Simulation summary

SrPdNiZn (space group R3m), neutral Pd-on-Ni antisite, 32-atom cell, from the pure elements
functional: optPBE-vdW
remark: doubtful: it includes the strain energy of another functional's geometry
formation enthalpy: -0.71 eV

Ag7Cr (space group Fm-3m), neutral Ag antisite on the Cr site, Cr-rich limit, 32-atom supercell
functional: PET-OMat-S (machine-learned potential)
formation enthalpy: -1.24 eV

ordered Ba0.5Sr0.5AgSb (space group P-3m1), neutral vacancy on the Sb sublattice, 24-atom host supercell, chemical potentials taken from the elemental phases
functional: HSE06
remark: doubtful: it includes the strain energy of another functional's geometry
formation enthalpy: 3.38 eV

Cd4Hg2Se3Te3 (space group Pm), neutral Hg vacancy (site 2 of 2), 24-atom cell, from the pure elements
functional: LAK
remark: doubtful: it includes the strain energy of another functional's geometry
formation enthalpy: 1.17 eV

Ga4Mg2Ca3 (space group C2/m), neutral interstitial H atom, 27-atom host supercell, chemical potentials taken from the elemental phases
functional: PBEsol
formation enthalpy: -0.38 eV

Sr3MgO (space group Pm-3m), neutral Sr vacancy, 40-atom cell, from the pure elements
functional: PBEsol
remark: doubtful
formation enthalpy: 1.23 eV

ordered Sn0.375Ge0.5625Si0.0625 (space group Cm), neutral vacancy on the Sn sublattice (site 6 of 6), 32-atom host supercell, chemical potentials taken from the elemental phases
functional: PBEsol
remark: doubtful: it relaxed to a cell whose proportions differ from the given one's by over 8%
formation enthalpy: 1.06 eV

Ag2YSi2 (space group I4/mmm), neutral Si self-interstitial, 25-atom host supercell, chemical potentials taken from the elemental phases
functional: optB88-vdW
remark: doubtful: it includes the strain energy of another functional's geometry
formation enthalpy: 3.70 eV

Mo5Hf5Ge6 (space group P321), neutral vacancy on the Mo sublattice (13-fold site), 32-atom host supercell, chemical potentials taken from the elemental phases
functional: PBEsol
formation enthalpy: 1.38 eV

WScRa2O6 (space group Fm-3m), neutral W antisite on the Sc site, 40-atom host supercell, chemical potentials taken from the elemental phases
functional: r²SCAN+SOC
formation enthalpy: 6.05 eV

CaScCu2Ga2 (space group P-3m1), neutral Cu vacancy, 36-atom cell, from the pure elements
functional: r²SCAN+SOC
remark: doubtful: it includes the strain energy of another functional's geometry
formation enthalpy: 1.37 eV

RhIr3Si4 (space group Pm), neutral vacancy on the Si sublattice (site 3 of 4), 32-atom host supercell, chemical potentials taken from the elemental phases
functional: HSE06
remark: doubtful: it includes the strain energy of another functional's geometry
formation enthalpy: 3.85 eV

Bi2SSe2, neutral vacancy on the Se sublattice (3-fold site) in a sheet, 35-atom host supercell, chemical potentials taken from the elemental phases
functional: r2SCAN
formation enthalpy: 1.75 eV

Ir7Y4Ge6 (space group Im-3m), neutral vacancy on the Ge sublattice, 34-atom host supercell, chemical potentials taken from the elemental phases
functional: PET-OMat-S (machine-learned potential)
formation enthalpy: 2.68 eV

MnYBaS4 (space group P2_1/m), neutral Y antisite on the Mn site, 28-atom host supercell, chemical potentials taken from the elemental phases
functional: HSE06
remark: doubtful: it includes the strain energy of another functional's geometry
formation enthalpy: -2.45 eV

Ga6InP2As5 (space group Imm2), neutral vacancy on the Ga sublattice (site 5 of 6), 28-atom host supercell, chemical potentials taken from the elemental phases
functional: HSE06
remark: doubtful: it includes the strain energy of another functional's geometry
formation enthalpy: 4.66 eV

GaAgLa4 (space group P4/mcc), neutral Ga antisite on the La site, 24-atom host supercell, chemical potentials taken from the elemental phases
functional: PBEsol
formation enthalpy: -0.07 eV

Na2CaP2O7 (space group P-1), neutral P vacancy (site 1 of 2), 48-atom cell, from the pure elements
functional: r2SCAN
remark: doubtful: it includes the strain energy of another functional's geometry
formation enthalpy: 15.59 eV

ordered In0.4Al0.6P0.4As0.6 (space group C2), neutral P self-interstitial, 30-atom host supercell, chemical potentials taken from the elemental phases
functional: MACE-MPA-0+D3(BJ) (machine-learned potential)
formation enthalpy: 2.22 eV

AgZr2S4 (space group I4_1/amd), neutral vacancy on the S sublattice, 28-atom host supercell, chemical potentials taken from the elemental phases
functional: PBEsol
formation enthalpy: 3.22 eV

Zn3Rb2O4 (space group C2/c), neutral Zn self-interstitial, 36-atom host supercell, chemical potentials taken from the elemental phases
functional: r2SCAN
formation enthalpy: 2.98 eV

Pd3Rh (space group Pm-3m), neutral Pd antisite on the Rh site, Pd-rich limit, 32-atom supercell
functional: PBEsol
formation enthalpy: 0.01 eV

wattersite Hg5CrO6, neutral vacancy on the Hg sublattice (site 2 of 3), 24-atom host supercell, chemical potentials taken from the elemental phases
functional: r2SCAN
formation enthalpy: 1.54 eV

CrTi3Zr2N6 (space group Amm2), neutral vacancy on the N sublattice (site 3 of 6), 24-atom host supercell, chemical potentials taken from the elemental phases
functional: PBEsol
formation enthalpy: 3.22 eV